compound, space group, case, functional, result
tetragonal PbAgTeF, P4/nmm, pressure: 6 GPa, DFT-HSE06, calculated min. direct gap 2.298 eV
tetragonal CuPtSc, I4mm, -, PET-OMat-S (machine-learned potential), mean atomic volume 16.2 A^3/atom
cubic NiScAs, F4̄3m, -, RPA@r2SCAN, formation energy per atom -1.04 eV per atom
rhombohedral NaSe, R3m, -, DFT-HSE06, mean atomic volume 26.0 A^3/atom